Calculated properties

Within DFT-r2SCAN, Ca2ZrTaN4 in P2/m is found to have a magnitude of C_Q(Ta) of 637 MHz and a max. NQR freq. (Ta) of 137 MHz. Within DFT-r2SCAN, Ga1 Ni3 Ta2 in P6_3/mmc, No. 194 is found to have a magnitude of C_Q(Ni) of 4.50 MHz, a max. NQR freq. (Ni) of 2.40 MHz, a gallium electric field gradient (V_zz) of -1.93 ×10²¹ V/m², a gallium electric field gradient (EFG) asymmetry parameter of 0.00, a magnitude of C_Q(Ga) of 7.97 MHz and a max. NQR freq. (Ga) of 3.99 MHz. Cr1 Mo2 V5 in Pbam, No. 55 was studied in DFT-r2SCAN, where its magnitude of C_Q(Cr) equals 4.64 MHz and its max. NQR freq. (Cr) equals 2.39 MHz. Cr1 Mg1 Ru2 in P4/mmm, No. 123 was studied in DFT-r2SCAN, where its magnitude of C_Q(Cr) equals 2.64 MHz, its max. NQR freq. (Cr) equals 1.32 MHz, its ruthenium electric field gradient (V_zz) equals 0.89 ×10²¹ V/m², its ruthenium electric field gradient (EFG) asymmetry parameter equals 0.00, its magnitude of C_Q(Ru) equals 9.85 MHz and its max. NQR freq. (Ru) equals 2.96 MHz. Within DFT-r2SCAN, Ni1 Pd2 Zn9 in P-1, No. 2 is found to have a magnitude of C_Q(Pd) of 61.8 MHz and a max. NQR freq. (Pd) of 17.6 MHz. Al1 Cl1 S4 Sb2 in C2/m, No. 12 was studied in r²SCAN+rVV10, where its magnitude of C_Q(Cl) equals 14.2 MHz and its max. NQR freq. (Cl) equals 8.06 MHz. Cl6 In1 Li2 Tl1 in R-3, No. 148 was studied in r²SCAN+rVV10, where its magnitude of C_Q(Cl) equals 19.8 MHz and its max. NQR freq. (Cl) equals 9.91 MHz. K3Cu2Br2Cl5 in I4/mmm was studied in r²SCAN+U+rVV10, where its magnitude of C_Q(Br) equals 201 MHz and its max. NQR freq. (Br) equals 100 MHz.